DFT results

With rev-vdW-DF2, we obtain for N2 on Si/Mo(110) at an Si precoverage of 16.9 atoms/nm² (surface cell area 1.12 nm²) (remark: this method missed its lab check on clean surfaces) an adsorbate binding energy (negative = attractive) of -0.13 eV.

Calculations on PhSH adsorbed on α-cristobalite SiO2(101) with 4.9 single silanols per nm² (coverage 0.61 × 10¹⁴ cm⁻², molecular state) with rev-vdW-DF2//r²SCAN+rVV10 (remark: the same calculation in r2SCAN+rVV10 missed its lab check) yield an electronic adsorption energy ΔE_ads, exothermic negative of -0.64 eV.

Calculations on GaMe3 adsorbed on fluorinated monoclinic HfO2(-111), with 18.3 F per nm² (coverage 0.76 per nm², intact) with ωB97M-V//r²SCAN+rVV10 (remark: not checked against measurements; the surface is metastable, as it has a lower form) yield an electronic adsorption energy ΔE_ads, exothermic negative of -0.63 eV.

Calculations on (benzene)(1,3-cyclohexadiene)ruthenium adsorbed on bare Cu(111) (coverage 1.14 × 10¹⁴ cm⁻², molecular state) with vdW-DF2 (remark: the same calculation in r2SCAN+rVV10 missed its lab check) yield an electronic adsorption energy ΔE_ads, exothermic negative of -0.55 eV.

Calculations on tricarbonyl(2,3-dimethylbutadiene)ruthenium adsorbed on hydroxylated α-Al2O3(0001), with 15.3 bridging OH per nm² (coverage 0.73 × 10¹⁴ cm⁻², molecular state) with HSE06-D3//r²SCAN+rVV10 (remark: not checked against measurements) yield an electronic adsorption energy ΔE_ads, exothermic negative of -0.85 eV.

With RPBE//rev-vdW-DF2, we obtain for H2(ads) on CO-precovered Rh(111) with a CO areal density of 9.9 × 10^14 cm⁻² (surface cell area 1.01 nm²) (remark: the same calculation in rev-vdW-DF2 missed its lab check on clean surfaces) an adsorbate binding energy (negative = attractive) of 0.32 eV.

Calculations on ZnMe2 adsorbed on bare monoclinic ZrO2(-111) (coverage 0.75 × 10¹⁴ cm⁻², molecular state) with r²SCAN+rVV10 (remark: not checked against measurements) yield an electronic adsorption energy ΔE_ads, exothermic negative of -1.22 eV.

With rev-vdW-DF2//r²SCAN+rVV10, we obtain for XeF2 on Si(100)(2×1) with a single OH and a single H on each dimer, the OH groups aligned on one side of the row (coverage 0.85 × 10¹⁴ cm⁻², molecular state) (remark: not checked against measurements; at best metastable, as a reacted form is lower in r2SCAN+rVV10) an electronic adsorption energy ΔE_ads, exothermic negative of -0.41 eV.

With RPA+rSE@PBEsol//r²SCAN+rVV10, we obtain for SiCl4 adsorbed on Si0.5Ge0.5(100), with OH on each dimer's Si and H on its Ge, on alternate sides of the row (coverage 0.82 per nm², intact) (remark: not checked against measurements; one random arrangement of the alloy) an electronic adsorption energy ΔE_ads, exothermic negative of -0.36 eV.

Calculations on HfCp(NMe2)3 adsorbed on bare β-Mo2N(001) (coverage 0.69 per nm², intact) with rev-vdW-DF2 (remark: the same calculation in r2SCAN+rVV10 missed its lab check; the surface is metastable, as it has a lower form) yield an electronic adsorption energy ΔE_ads, exothermic negative of -2.75 eV.

Calculations on N2 on a-Si3N4 with 4.3 NH2 and 4.3 NH per nm² (coverage 0.86 × 10¹⁴ cm⁻², molecular state) with ωB97M-V//r²SCAN+rVV10 (remark: not checked against measurements; one small patch, and a learned potential made the glass; the surface is metastable, as it has a lower form) yield an electronic adsorption energy ΔE_ads, exothermic negative of -0.19 eV.

With rev-vdW-DF2, we obtain for adsorbed Al(CH3)2Cl on the aluminum-terminated (001) surface of θ-phase CuAl2 already carrying 6.8 CH3 per square nanometer (surface cell area 1.46 nm²) (remark: this method missed its lab check on clean surfaces; the surface itself rearranges) an adsorbate binding energy (negative = attractive) of -0.55 eV.

Calculations on SiF2(CH3)2 on the (0001) surface of ruthenium with r²SCAN+rVV10//rev-vdW-DF2 (remark: the same calculation in rev-vdW-DF2 missed its lab check) yield an adsorbate binding energy (negative = attractive) of -0.57 eV and a ΔE_form (ref. CH4(g), SiH4(g), HF(g), H2(g)) of -3.04 eV.

With optB88-vdW//rev-vdW-DF2, we obtain for AlF(N(CH3)2)2 adsorbed on the mixed Al–Co termination of CoAl(110) (remark: the same calculation in rev-vdW-DF2 missed its lab check) an adsorbate binding energy (negative = attractive) of -2.71 eV and an E_form (ref. Al(s), CH4(g), NH3(g), HF(g), H2(g)) of -1.08 eV.

With rev-vdW-DF2//r²SCAN+rVV10, we obtain for Sn(NMe2)4 adsorbed on bare anatase TiO2(101) (coverage 0.52 × 10¹⁴ cm⁻², molecular state) (remark: not checked against measurements) an electronic adsorption energy ΔE_ads, exothermic negative of -2.09 eV.

Calculations on CF2 on fluorinated cubic bixbyite In2O3(111) with F_br at 3.4 nm⁻² (coverage 0.56 × 10¹⁴ cm⁻², molecular state) with rev-vdW-DF2//r²SCAN+rVV10 (remark: not checked against measurements; electrons probably enter the slab's conduction band, so it's sensitive to the cell and method; at best metastable, as a reacted form is lower in r2SCAN+rVV10; a bond of the surface opens) yield an electronic adsorption energy ΔE_ads, exothermic negative of -2.85 eV.

With ωB97M-V//r²SCAN+rVV10, we obtain for HfCp(NMe2)3 adsorbed on fluorinated wurtzite ZnO(10-10), with 11.9 F per nm² (coverage 0.50 × 10¹⁴ cm⁻², molecular state) (remark: not checked against measurements; the surface is metastable, as it has a lower form; a bond of the surface opens) an electronic adsorption energy ΔE_ads, exothermic negative of -2.70 eV.

Calculations on SiF2 adsorbed on Si/Ti-terminated C54-TiSi2(131) (axes a < b < c) with optB88-vdW//rev-vdW-DF2 (remark: the same calculation in rev-vdW-DF2 missed its lab check) yield an adsorbate binding energy (negative = attractive) of -2.43 eV and a formation energy E_f with respect to gaseous HF, SiH4 and H2 of -3.63 eV.

Calculations on SiMe2(NMe2)2 adsorbed on amorphous Si2N2O with 1.7 NH2, 3.4 OH and 3.4 NH per nm² (coverage 0.85 × 10¹⁴ cm⁻², molecular state) with RPBE-D3//r²SCAN+rVV10 (remark: not checked against measurements; one small patch, and a learned potential made the glass; the surface is metastable, as it has a lower form) yield an electronic adsorption energy ΔE_ads, exothermic negative of -0.88 eV.

Calculations on CpH adsorbed on Ru/Si-terminated CsCl-type RuSi(110) with optB88-vdW//rev-vdW-DF2 (remark: the same calculation in rev-vdW-DF2 missed its lab check) yield an adsorbate binding energy (negative = attractive) of -1.28 eV and a ΔE_form (ref. CH4(g) and H2(g)) of 4.70 eV.

With RPBE//rev-vdW-DF2, we obtain for SiO adspecies on the Al termination of RuAl(100) (remark: the same calculation in rev-vdW-DF2 missed its lab check) an adsorbate binding energy (negative = attractive) of -2.09 eV and a formation energy E_f with respect to gaseous H2O, SiH4 and H2 of -0.73 eV.